DFT results

## α-cristobalite SiO2(101) with 4.9 single silanols per nm², band of the Hf-O stretch of OH bonded to Hf (mixed with the antisymmetric Hf-O stretch of O bonded to two Hf; one mode per cell) at the reacting site after the step Hf-O-H* + HfCl4 → Hf-O-HfCl3* + HCl (earlier: HfCl4 binds at O-H and loses Cl as HCl, then H2O replaces the grafted group's Cl with OH, releasing HCl (three times)), 1.6 nm² cell
DFT (PBEsol) results
remark: not checked against measurements; the product may have lower forms; less sure, as it couples to atoms that were held
IR intensity per cell from the dynamic dipole normal to the surface: 0.1 km/mol